## Mg3Nb6O11 (magnesium niobium oxide) (space group P-3m1, no. 164), Li atom occupying a Mg lattice site (4-fold site), substituted fraction x = 1/9
optB88-vdW results
calculated largest gap near EF: 0.237 eV
calculated energy separation between the highest filled and lowest empty states: 0.000 eV

## TlIO3 (space group R3m), neutral Tl vacancy, 45-atom cell
r2SCAN meta-GGA results
remark: doubtful: a missing or small moment may come from starting with too little spin, or none
calculated largest gap near EF: 2.502 eV
calculated energy separation between the highest filled and lowest empty states: 0.000 eV

## Fr5AuBr4 (francium gold bromide) (space group Fmmm, no. 69), Se atom occupying a Br lattice site (site 2 of 2), substituted fraction x = 1/12
r2SCAN0 results
remark: doubtful
calculated largest gap near EF: 1.787 eV

## double perovskite La2MgGeO6, Na atom occupying a La lattice site, substituted fraction x = 1/8
HSE06 hybrid DFT results
calculated largest gap near EF: 5.965 eV
calculated energy separation between the highest filled and lowest empty states: 0.000 eV
total magnetic moment per cell: 2 μB
largest on-site spin moment: 0.225 μB